Relaxed structures from a DFT study of Cu on Ga's site next to Ga on As's site in GaAs (F-43m)

They can include metastable forms and reference structures, such as a clean host or a free molecule. Learned potentials proposed many of the starting structures, and made any amorphous part.

A periodic cell (As127CuGa128, net moment 2 μB), relaxed in r2SCAN:
256
Lattice="-11.3357 11.3357 11.3357 11.3357 -11.3357 11.3357 11.3357 11.3357 -11.3357" pbc="T T T"
Cu 11.212 11.212 -11.212
Ga 8.55 11.373 -8.55
Ga 11.373 8.55 -8.55
As 7.087 7.087 -7.087
As 12.753 7.101 -7.101
As 9.931 9.931 -7.112
As 7.101 12.752 -7.101
Ga 5.668 5.667 -5.668
Ga 11.335 5.68 -5.68
Ga 16.999 5.668 -5.668
Ga 8.513 8.512 -5.687
Ga 5.68 11.335 -5.68
Ga 5.669 16.999 -5.668
As 12.75 4.258 -4.258
As 18.416 4.251 -4.251
As 9.914 7.088 -4.258
As 7.088 9.914 -4.258
As 12.75 9.919 -4.254
As 9.919 12.75 -4.254
As 4.258 12.75 -4.258
As 4.251 18.416 -4.251
As 7.07 4.243 -4.243
As 4.244 7.07 -4.243
As 15.585 7.084 -4.248
As 7.084 15.584 -4.248
Ga 5.648 2.822 -2.822
Ga 11.336 2.837 -2.837
Ga 17.007 2.828 -2.828
Ga 2.822 5.647 -2.822
Ga 8.496 5.666 -2.839
Ga 14.168 5.666 -2.833
Ga 5.666 8.496 -2.839
Ga 11.333 8.501 -2.838
Ga 2.838 11.336 -2.837
Ga 8.501 11.333 -2.838
Ga 5.666 14.168 -2.833
Ga 2.828 17.007 -2.828
As 7.083 1.415 -1.415
As 12.752 1.418 -1.418
As 18.431 1.418 -1.418
As 4.211 4.211 -1.393
As 15.586 4.25 -1.417
As 9.917 4.252 -1.421
As 1.415 7.083 -1.415
As 7.074 7.073 -1.418
As 12.751 7.085 -1.419
As 4.252 9.917 -1.421
As 9.915 9.914 -1.419
As 1.418 12.752 -1.418
As 7.085 12.751 -1.419
As 4.25 15.586 -1.417
As 1.418 18.431 -1.418
Ga 1.304 1.303 -1.303
Ga 5.669 -0.003 0.004
Ga 11.338 -0.002 0.002
Ga 17.015 0.003 -0.003
Ga 8.503 2.832 -0.003
Ga 14.173 2.83 0
Ga -0.003 5.669 0.004
Ga 5.653 5.653 0.004
Ga 11.336 5.667 -0.003
Ga 16.996 5.672 0.001
Ga 2.832 8.503 -0.003
Ga 8.495 8.495 -0.002
Ga -0.002 11.338 0.002
Ga 5.667 11.336 -0.003
Ga 11.334 11.334 -0.002
Ga 2.83 14.173 0
Ga 0.003 17.015 -0.003
Ga 5.672 16.996 0.001
Ga 2.802 2.802 0.079
As 1.445 -1.35 1.35
As -1.35 1.445 1.35
As 7.087 -1.421 1.421
As 12.755 -1.421 1.421
As 18.447 -1.405 1.404
As 9.919 1.415 1.416
As 15.59 1.414 1.417
As 7.086 4.249 1.416
As 12.751 4.247 1.413
As 18.407 4.262 1.423
As -1.421 7.087 1.421
As 4.249 7.086 1.416
As 9.918 7.083 1.413
As 1.415 9.919 1.416
As 7.083 9.918 1.413
As -1.421 12.755 1.421
As 4.247 12.751 1.413
As 1.414 15.59 1.417
As -1.404 18.447 1.405
As 4.262 18.407 1.422
As 4.272 1.406 1.45
As 1.406 4.272 1.45
Ga 5.668 -2.838 2.838
Ga 11.338 -2.84 2.84
Ga 17.023 -2.823 2.823
Ga 2.839 -0.022 2.838
Ga 8.504 -0.002 2.835
Ga 14.174 -0.002 2.835
Ga -0.022 2.839 2.838
Ga 11.338 2.829 2.832
Ga 17.004 2.833 2.836
Ga -2.838 5.668 2.838
Ga 8.504 5.668 2.833
Ga 14.171 5.661 2.828
Ga -0.002 8.504 2.835
Ga 5.669 8.503 2.833
Ga 11.334 8.501 2.832
Ga -2.84 11.338 2.84
Ga 2.83 11.338 2.832
Ga 8.501 11.334 2.832
Ga -0.002 14.174 2.835
Ga 5.661 14.17 2.828
Ga -2.823 17.023 2.823
Ga 2.834 17.004 2.836
Ga 5.685 2.841 2.851
Ga 2.841 5.685 2.851
As 15.594 -1.421 4.248
As 1.418 1.418 4.241
As 9.918 4.245 4.246
As 7.082 7.081 4.247
As 12.748 7.074 4.242
As 4.245 9.918 4.246
As 9.914 9.914 4.248
As 7.075 12.748 4.242
As -1.421 15.594 4.248
As 7.089 -4.254 4.254
As 12.754 -4.262 4.262
As 4.262 -1.422 4.264
As 9.922 -1.418 4.253
As 7.094 1.412 4.261
As 12.755 1.415 4.25
As 15.584 4.249 4.252
As -1.422 4.262 4.264
As 4.251 4.251 4.256
As -4.254 7.088 4.254
As 1.412 7.094 4.261
As -1.418 9.922 4.253
As -4.262 12.754 4.262
As 1.415 12.755 4.25
As 4.249 15.584 4.252
Ga 11.332 -5.683 5.683
Ga 2.834 -2.836 5.667
Ga 8.503 -2.832 5.667
Ga 14.175 -2.84 5.67
Ga 0.003 0.003 5.656
Ga 5.672 -0.001 5.675
Ga 11.339 0 5.669
Ga -2.836 2.834 5.667
Ga 2.828 2.828 5.665
Ga 8.508 2.835 5.674
Ga 14.169 2.833 5.67
Ga -0.001 5.672 5.675
Ga 5.669 5.668 5.672
Ga 11.335 5.66 5.664
Ga -2.832 8.503 5.667
Ga 2.835 8.507 5.674
Ga 8.498 8.498 5.667
Ga 14.177 8.485 5.651
Ga -5.683 11.332 5.683
Ga 0 11.339 5.669
Ga 5.66 11.335 5.664
Ga 11.332 11.332 5.666
Ga -2.84 14.175 5.67
Ga 2.833 14.169 5.67
Ga 8.485 14.177 5.651
As 12.729 -7.125 7.125
As 9.92 -4.249 7.087
As 7.09 -1.418 7.091
As 12.757 -1.418 7.084
As 4.25 1.417 7.086
As 9.923 1.416 7.089
As 1.417 4.25 7.086
As 7.084 4.248 7.087
As 12.753 4.25 7.086
As -1.418 7.09 7.091
As 4.249 7.084 7.087
As 9.913 7.071 7.074
As -4.249 9.92 7.087
As 1.416 9.923 7.089
As 7.071 9.913 7.074
As 12.741 9.885 7.064
As -7.124 12.729 7.125
As 9.885 12.741 7.064
As -1.418 12.756 7.084
As 4.25 12.753 7.086
Ga 11.257 -8.534 8.534
Ga 8.485 -5.651 8.494
Ga 5.661 -2.828 8.501
Ga 11.339 -2.833 8.504
Ga 2.83 0 8.498
Ga 8.504 0.002 8.506
Ga 0 2.83 8.498
Ga 5.666 2.833 8.503
Ga 11.335 2.837 8.506
Ga -2.828 5.661 8.501
Ga 2.834 5.666 8.503
Ga 8.5 5.669 8.502
Ga -5.651 8.484 8.494
Ga 0.002 8.504 8.506
Ga 5.669 8.5 8.502
Ga 11.314 8.497 8.497
Ga -8.534 11.257 8.534
Ga -2.833 11.339 8.503
Ga 2.838 11.335 8.506
Ga 8.497 11.314 8.497
As 9.886 -7.064 9.93
As 7.075 -4.242 9.923
As 4.247 -1.413 9.92
As 9.92 -1.417 9.921
As 1.418 1.418 9.919
As 7.085 1.419 9.921
As -1.412 4.247 9.92
As 4.258 4.258 9.921
As 9.919 4.254 9.922
As -4.242 7.074 9.923
As 1.419 7.085 9.921
As 7.101 7.101 9.919
As -7.064 9.886 9.93
As -1.416 9.92 9.921
As 4.254 9.919 9.922
As 9.986 9.986 9.891
Ga 2.83 -2.832 11.334
Ga 8.501 -2.832 11.338
Ga 5.667 0.003 11.336
Ga -2.832 2.83 11.334
Ga 2.838 2.837 11.335
Ga 8.501 2.838 11.338
Ga 0.003 5.667 11.336
Ga 5.68 5.68 11.337
Ga -2.831 8.501 11.338
Ga 2.839 8.501 11.338
Ga 8.55 8.55 11.298
Ga 8.498 -8.497 11.357
Ga -8.497 8.497 11.357
As 4.245 -4.246 12.753
As 1.415 -1.416 12.752
As 7.083 -1.413 12.754
As -1.415 1.415 12.752
As 4.252 1.421 12.754
As -4.246 4.245 12.753
As 1.421 4.252 12.754
As 7.088 4.258 12.757
As -1.413 7.083 12.754
As 4.258 7.088 12.757
Ga 5.669 -2.833 14.168
Ga 2.832 0.003 14.168
Ga 0.003 2.832 14.168
Ga 5.666 2.839 14.175
Ga -2.833 5.669 14.168
Ga 2.839 5.666 14.175
As 4.249 -1.416 15.585
As 1.415 1.415 15.588
As -1.416 4.249 15.585
As 4.244 4.243 15.601
Ga 2.822 2.822 17.024

A periodic cell (As127CuGa128, net moment 2 μB), relaxed in HSE06:
256
Lattice="-11.3671 11.3671 11.3671 11.3671 -11.3671 11.3671 11.3671 11.3671 -11.3671" pbc="T T T"
Cu 11.209 11.21 -11.209
Ga 11.411 8.575 -8.574
Ga 8.574 11.411 -8.574
As 7.108 7.108 -7.108
As 12.787 7.119 -7.119
As 9.959 9.96 -7.135
As 7.119 12.788 -7.119
Ga 5.685 5.685 -5.685
Ga 11.368 5.695 -5.695
Ga 17.046 5.684 -5.684
Ga 8.538 8.539 -5.706
Ga 14.208 8.522 -5.683
Ga 5.694 11.368 -5.695
Ga 8.521 14.209 -5.683
Ga 5.683 17.047 -5.684
As 7.091 4.257 -4.257
As 12.785 4.269 -4.268
As 18.466 4.262 -4.262
As 4.256 7.092 -4.257
As 9.942 7.108 -4.271
As 15.628 7.103 -4.259
As 7.108 9.942 -4.271
As 12.785 9.946 -4.266
As 4.268 12.786 -4.268
As 9.946 12.785 -4.266
As 7.102 15.629 -4.259
As 4.261 18.466 -4.262
Ga 5.672 2.83 -2.83
Ga 11.369 2.845 -2.844
Ga 17.052 2.835 -2.835
Ga 2.83 5.672 -2.83
Ga 8.522 5.683 -2.848
Ga 14.207 5.681 -2.841
Ga 5.683 8.522 -2.848
Ga 11.365 8.525 -2.847
Ga 2.844 11.369 -2.844
Ga 8.524 11.365 -2.847
Ga 5.681 14.208 -2.841
Ga 2.834 17.053 -2.835
As 7.107 1.419 -1.418
As 12.788 1.421 -1.421
As 18.479 1.422 -1.421
As 4.229 4.23 -1.404
As 9.945 4.265 -1.425
As 15.628 4.262 -1.421
As 1.418 7.107 -1.418
As 7.094 7.095 -1.423
As 12.786 7.105 -1.423
As 4.264 9.946 -1.425
As 9.942 9.942 -1.424
As 1.421 12.788 -1.421
As 7.104 12.786 -1.423
As 4.261 15.629 -1.421
As 1.421 18.48 -1.421
Ga 1.301 1.302 -1.301
Ga 5.691 -0.002 0.003
Ga 11.37 -0.002 0.002
Ga 17.062 0.001 -0.001
Ga 8.529 2.842 -0.002
Ga 14.212 2.838 0.001
Ga 19.879 2.844 0.03
Ga -0.003 5.692 0.003
Ga 5.673 5.673 0.006
Ga 11.367 5.683 -0.003
Ga 17.04 5.689 0.002
Ga 2.841 8.53 -0.002
Ga 8.52 8.52 -0.002
Ga 14.204 8.528 -0.002
Ga -0.003 11.37 0.002
Ga 5.682 11.368 -0.003
Ga 11.364 11.365 -0.003
Ga 2.837 14.213 0.001
Ga 8.527 14.204 -0.002
Ga 5.689 17.04 0.002
Ga 0.001 17.063 -0.001
Ga 2.844 19.879 0.03
Ga 2.846 2.847 0.112
As 1.462 -1.359 1.359
As 7.107 -1.426 1.426
As 12.79 -1.425 1.425
As 18.501 -1.407 1.408
As 9.947 1.419 1.42
As 15.633 1.418 1.421
As -1.36 1.462 1.359
As 7.107 4.261 1.42
As 12.786 4.259 1.417
As 18.453 4.277 1.428
As -1.427 7.107 1.426
As 4.26 7.107 1.42
As 9.945 7.103 1.417
As 1.418 9.947 1.42
As 7.103 9.946 1.417
As -1.425 12.791 1.425
As 4.258 12.787 1.417
As 1.418 15.634 1.421
As -1.408 18.502 1.408
As 4.277 18.454 1.428
As 4.286 1.4 1.46
As 1.399 4.287 1.46
Ga 5.683 -2.847 2.847
Ga 11.369 -2.847 2.847
Ga 17.073 -2.828 2.829
Ga 8.528 -0.002 2.843
Ga 14.213 -0.002 2.843
Ga 11.369 2.837 2.839
Ga 17.05 2.842 2.846
Ga -2.848 5.684 2.847
Ga 8.527 5.685 2.841
Ga 14.209 5.678 2.837
Ga -0.002 8.528 2.843
Ga 5.684 8.528 2.841
Ga 11.365 8.525 2.839
Ga -2.847 11.369 2.847
Ga 2.836 11.37 2.839
Ga 8.524 11.365 2.839
Ga -0.003 14.214 2.843
Ga 5.677 14.21 2.837
Ga -2.829 17.073 2.829
Ga 2.841 17.05 2.846
Ga 2.844 -0.03 2.855
Ga -0.031 2.844 2.855
Ga 5.702 2.851 2.861
Ga 2.85 5.702 2.861
As 7.108 -4.266 4.266
As 12.79 -4.272 4.272
As 4.277 -1.427 4.281
As 9.949 -1.421 4.264
As 15.638 -1.425 4.259
As 1.421 1.422 4.254
As 7.113 1.416 4.273
As 12.79 1.419 4.262
As -1.428 4.277 4.281
As 4.261 4.262 4.268
As 9.945 4.255 4.257
As 15.626 4.261 4.264
As -4.267 7.108 4.266
As 1.415 7.113 4.273
As 7.1 7.101 4.259
As 12.782 7.094 4.254
As -1.422 9.95 4.264
As 4.255 9.946 4.257
As 9.94 9.941 4.26
As -4.273 12.791 4.272
As 1.419 12.791 4.262
As 7.094 12.783 4.254
As -1.425 15.639 4.259
As 4.261 15.627 4.264
Ga 11.36 -5.694 5.694
Ga 8.525 -2.84 5.683
Ga 14.214 -2.845 5.684
Ga 0.001 0.001 5.672
Ga 5.688 -0.002 5.694
Ga 11.369 0.001 5.684
Ga 2.834 2.835 5.681
Ga 8.53 2.843 5.69
Ga 14.208 2.841 5.686
Ga -0.003 5.689 5.694
Ga 5.683 5.684 5.688
Ga 11.364 5.673 5.678
Ga -2.84 8.526 5.683
Ga 2.842 8.531 5.69
Ga 8.519 8.52 5.684
Ga 14.218 8.506 5.665
Ga -5.694 11.361 5.694
Ga 0 11.37 5.684
Ga 5.673 11.365 5.678
Ga 11.364 11.365 5.676
Ga -2.845 14.215 5.684
Ga 2.84 14.208 5.686
Ga 8.506 14.218 5.665
As 12.771 -7.137 7.138
As 9.947 -4.26 7.106
As 7.11 -1.421 7.112
As 12.792 -1.421 7.103
As 4.261 1.421 7.106
As 9.95 1.42 7.108
As 1.42 4.262 7.106
As 7.102 4.26 7.106
As 12.787 4.262 7.106
As -1.422 7.111 7.112
As 4.259 7.103 7.106
As 9.939 7.087 7.09
As -4.261 9.947 7.106
As 7.086 9.94 7.09
As 12.766 9.907 7.08
As 1.419 9.95 7.108
As -7.138 12.772 7.138
As -1.422 12.792 7.103
As 4.261 12.788 7.106
As 9.907 12.767 7.08
Ga 11.255 -8.52 8.52
Ga 8.506 -5.665 8.516
Ga 5.677 -2.836 8.525
Ga 11.369 -2.837 8.526
Ga 2.837 -0.001 8.522
Ga 8.527 0.002 8.53
Ga -0.002 2.838 8.522
Ga 5.681 2.841 8.526
Ga 11.365 2.846 8.53
Ga -2.837 5.678 8.525
Ga 2.84 5.681 8.526
Ga 8.521 5.683 8.526
Ga -5.665 8.507 8.516
Ga 0.002 8.528 8.53
Ga 5.683 8.522 8.526
Ga 11.336 8.512 8.523
Ga -8.521 11.256 8.52
Ga 8.512 11.337 8.523
Ga -2.838 11.369 8.526
Ga 2.845 11.366 8.53
As 4.258 -1.417 9.947
As 9.947 -1.42 9.949
As 1.421 1.421 9.946
As 7.104 1.424 9.948
As -1.417 4.259 9.947
As 4.268 4.269 9.948
As 9.946 4.267 9.949
As 1.423 7.105 9.948
As 7.119 7.12 9.947
As -1.42 9.948 9.949
As 4.266 9.946 9.949
As 10.008 10.008 9.905
As 9.907 -7.08 9.967
As 7.094 -4.254 9.952
As -4.254 7.094 9.952
As -7.081 9.907 9.967
Ga 8.574 8.575 11.323
Ga 8.524 -2.839 11.369
Ga 5.682 0.003 11.366
Ga 2.844 2.845 11.365
Ga 8.524 2.847 11.369
Ga 0.002 5.683 11.366
Ga 5.694 5.695 11.366
Ga -2.84 8.525 11.369
Ga 2.846 8.524 11.369
As 4.255 -4.256 12.789
As 1.418 -1.419 12.787
As 7.103 -1.417 12.789
As -1.42 1.419 12.787
As 4.264 1.425 12.788
As -4.257 4.255 12.789
As 1.425 4.265 12.789
As 7.108 4.272 12.792
As -1.418 7.103 12.789
As 4.271 7.108 12.792
Ga 5.684 -2.841 14.207
Ga 2.841 0.002 14.205
Ga 0.001 2.842 14.205
Ga 5.683 2.848 14.212
Ga -2.842 5.685 14.207
Ga 2.847 5.683 14.212
As 4.26 -1.42 15.627
As 1.418 1.419 15.627
As -1.42 4.261 15.627
As 4.256 4.257 15.643
Ga 2.83 2.83 17.062

A periodic cell (As127CuGa128), relaxed in HSE06:
256
Lattice="-11.3671 11.3671 11.3671 11.3671 -11.3671 11.3671 11.3671 11.3671 -11.3671" pbc="T T T"
Ga 11.399 8.595 -8.594
Ga 8.558 11.417 -8.555
As 7.106 7.106 -7.106
As 12.785 7.136 -7.136
As 9.958 9.965 -7.133
As 7.108 12.79 -7.106
Ga 5.687 5.681 -5.681
Ga 11.365 5.704 -5.704
Ga 8.539 8.536 -5.706
Ga 5.687 11.369 -5.687
Ga 8.517 14.209 -5.674
Ga 5.685 17.043 -5.684
As 12.784 4.276 -4.275
As 4.261 7.095 -4.255
As 9.936 7.104 -4.27
As 15.63 7.101 -4.263
As 7.11 9.943 -4.272
As 12.784 9.942 -4.266
As 4.264 12.787 -4.264
As 7.101 15.628 -4.254
As 4.266 18.46 -4.267
As 7.072 4.245 -4.245
Ga 5.635 2.819 -2.819
Ga 11.365 2.85 -2.85
Ga 17.052 2.834 -2.834
Ga 2.858 5.69 -2.795
Ga 8.511 5.677 -2.846
Ga 14.208 5.681 -2.844
Ga 5.689 8.524 -2.845
Ga 11.362 8.521 -2.848
Ga 2.843 11.372 -2.839
Ga 8.526 11.365 -2.847
Ga 5.679 14.209 -2.837
Ga 2.837 17.053 -2.838
As 7.096 1.419 -1.419
As 12.784 1.425 -1.425
As 18.473 1.416 -1.416
As 4.199 4.209 -1.37
As 9.94 4.263 -1.427
As 15.629 4.261 -1.422
As 1.422 7.121 -1.414
As 7.086 7.089 -1.418
As 12.785 7.102 -1.425
As 4.266 9.948 -1.424
As 9.94 9.938 -1.424
As 1.422 12.79 -1.415
As 7.106 12.786 -1.424
As 4.26 15.629 -1.418
As 1.424 18.48 -1.426
Ga 1.57 0.955 -0.955
Ga 5.67 0.002 -0.002
Ga 11.365 0.002 -0.002
Ga 17.057 -0.008 0.008
Ga 8.52 2.842 -0.004
Ga 14.211 2.833 -0.003
Ga 0.026 5.716 0.033
Ga 5.656 5.662 0.005
Ga 11.365 5.68 -0.006
Ga 17.041 5.685 0.003
Ga 2.85 8.537 0.009
Ga 8.516 8.515 -0.004
Ga 14.206 8.522 -0.005
Ga -0.002 11.373 0.008
Ga 5.685 11.37 -0.002
Ga 11.365 11.36 -0.006
Ga 2.84 14.214 0.007
Ga 5.691 17.041 0.002
Ga 0.007 17.062 -0.003
Ga 19.872 2.809 0.052
Ga 2.722 2.857 0.13
Cu 22.495 -0.225 0.225
As 1.507 -1.338 1.338
As 7.096 -1.42 1.421
As 12.79 -1.419 1.419
As 18.503 -1.412 1.412
As 4.287 1.439 1.45
As 9.941 1.418 1.417
As 15.632 1.418 1.421
As -1.366 1.456 1.394
As 7.106 4.265 1.42
As 12.784 4.25 1.408
As -1.43 7.114 1.432
As 4.263 7.111 1.428
As 9.945 7.101 1.415
As 15.625 7.106 1.419
As 7.103 9.945 1.417
As 12.787 9.943 1.416
As 1.42 9.952 1.424
As -1.428 12.791 1.429
As 4.263 12.788 1.423
As 9.948 12.783 1.417
As 1.417 15.633 1.425
As 1.396 4.333 1.521
Ga 5.683 -2.845 2.845
Ga 11.365 -2.838 2.838
Ga 17.071 -2.83 2.83
Ga 8.52 -0.001 2.84
Ga 14.212 -0.002 2.843
Ga 11.365 2.834 2.835
Ga 17.05 2.841 2.846
Ga 8.526 5.684 2.839
Ga 14.208 5.664 2.824
Ga 0.001 8.533 2.85
Ga 5.686 8.529 2.843
Ga 11.368 8.517 2.834
Ga 2.839 11.372 2.845
Ga 8.527 11.362 2.834
Ga -0.005 14.215 2.847
Ga 5.682 14.213 2.841
Ga -2.828 17.073 2.831
Ga 2.842 17.054 2.842
Ga 2.874 0 2.854
Ga -0.04 2.857 2.873
Ga 5.706 2.853 2.862
Ga -2.847 5.683 2.854
Ga 2.852 5.729 2.892
Ga -2.851 11.371 2.852
As 12.782 7.072 4.235
As 7.109 -4.265 4.265
As 12.797 -4.258 4.258
As 4.279 -1.424 4.279
As 9.947 -1.42 4.262
As 15.637 -1.424 4.26
As 1.424 1.426 4.254
As 7.114 1.417 4.276
As 12.788 1.42 4.261
As -1.434 4.283 4.297
As 4.266 4.267 4.274
As 9.943 4.25 4.253
As 15.627 4.259 4.261
As -4.266 7.107 4.266
As 1.415 7.133 4.295
As 7.101 7.101 4.26
As 4.257 9.949 4.261
As 9.937 9.935 4.253
As -1.422 9.953 4.266
As 1.418 12.793 4.265
As 7.101 12.779 4.258
As -1.431 15.637 4.264
As 4.262 15.63 4.266
Ga 14.219 8.476 5.638
Ga 5.685 -5.684 5.684
Ga 11.359 -5.665 5.665
Ga 2.842 -2.842 5.68
Ga 8.524 -2.838 5.681
Ga 14.216 -2.841 5.688
Ga 0.007 0.003 5.672
Ga 5.691 -0.002 5.694
Ga 11.368 0.003 5.683
Ga 2.837 2.839 5.682
Ga 8.531 2.839 5.69
Ga 14.208 2.84 5.684
Ga -0.003 5.696 5.703
Ga 5.685 5.684 5.692
Ga 11.364 5.664 5.671
Ga -2.841 8.528 5.683
Ga 2.841 8.544 5.703
Ga 8.521 8.514 5.684
Ga 11.393 11.334 5.651
Ga -0.002 11.373 5.688
Ga 5.674 11.365 5.683
Ga -2.857 14.214 5.69
Ga 2.841 14.211 5.686
Ga 8.514 14.213 5.666
As 12.763 9.846 7.034
As 7.108 -7.11 7.11
As 12.828 -7.092 7.092
As 9.951 -4.258 7.108
As 7.112 -1.421 7.113
As 12.792 -1.417 7.103
As -1.419 1.417 7.101
As 4.26 1.418 7.105
As 9.953 1.421 7.111
As 1.422 4.263 7.107
As 7.101 4.254 7.107
As 12.789 4.26 7.104
As -1.424 7.114 7.117
As 4.26 7.106 7.108
As 9.933 7.07 7.085
As -4.261 9.947 7.102
As 7.092 9.942 7.091
As 1.417 9.959 7.117
As 9.927 12.726 7.088
As -1.427 12.794 7.104
As 4.262 12.79 7.107
Ga 11.112 -8.289 8.289
Ga 8.514 -5.666 8.521
Ga 5.682 -2.841 8.521
Ga 11.37 -2.83 8.527
Ga 2.84 -0.007 8.521
Ga 8.529 0.004 8.531
Ga 0.002 2.836 8.522
Ga 5.679 2.837 8.526
Ga 11.369 2.846 8.531
Ga -2.836 5.677 8.528
Ga 2.841 5.683 8.527
Ga 8.517 5.674 8.525
Ga -5.661 8.505 8.514
Ga -0.002 8.533 8.533
Ga 5.683 8.521 8.527
Ga 11.327 8.494 8.51
Ga -2.847 11.371 8.526
Ga 2.844 11.371 8.534
Ga 8.505 11.315 8.558
As 4.263 -1.423 9.946
As 1.422 1.415 9.944
As 7.106 1.424 9.948
As -1.414 4.256 9.947
As 4.264 4.264 9.947
As 1.421 7.107 9.948
As 7.108 7.106 9.944
As -7.081 9.918 9.928
As 4.265 9.946 9.949
As -1.426 9.951 9.95
As 10.001 9.973 9.911
As 9.927 -7.088 10.009
As 7.101 -4.258 9.955
As 9.948 -1.417 9.951
As 9.949 4.266 9.95
As -4.253 7.091 9.95
Ga 8.558 8.556 11.317
Ga 8.527 -2.834 11.372
Ga 5.685 0.002 11.364
Ga -2.838 2.836 11.363
Ga 2.843 2.839 11.363
Ga 8.526 2.847 11.37
Ga 0.001 5.685 11.364
Ga 5.687 5.687 11.366
Ga -8.493 8.513 11.368
Ga -2.847 8.528 11.368
Ga 2.845 8.524 11.369
As 7.092 -7.091 12.793
As 7.103 -1.417 12.789
As 4.266 1.424 12.786
As -4.255 4.255 12.788
As 1.424 4.264 12.785
As 7.11 4.272 12.791
As -7.088 7.088 12.792
As -1.42 7.105 12.787
As 4.27 7.107 12.792
As 9.958 7.133 12.77
Ga 5.686 -2.843 14.205
Ga 2.85 -0.009 14.197
Ga 0.003 2.84 14.197
Ga 5.689 2.845 14.21
Ga -2.843 5.686 14.205
Ga 2.849 5.679 14.208
As 4.263 -1.428 15.624
As 1.422 1.414 15.613
As 7.086 1.419 15.645
As -1.416 4.259 15.625
As 4.261 4.255 15.639
Ga 2.858 2.795 17.045
Ga 5.656 -0.004 17.073
As 4.199 1.37 18.525
Ga 2.722 -0.13 19.877
